{"formula": "tetragonal Mn₄Ir₃Al", "sg": "P4/mmm", "case": "(104) surface plane", "xc": "DFT (r2SCAN)", "γ_surf [J/m2]": 2.13}
{"formula": "monoclinic RuAu₃P₃", "sg": "P2₁", "xc": "r²SCAN+rVV10", "E_form [eV atom⁻¹]": -0.28}